| compound | space group | functional | V/N [Å3/atom] |
|---|---|---|---|
| Th₃C₂N | P3̄m1 | DFT (r2SCAN) | 19 |